Calculated properties

Within HSE06, SrAg2SiSe4 [I-42m] is found to have a calculated direct band gap of 1.65 eV.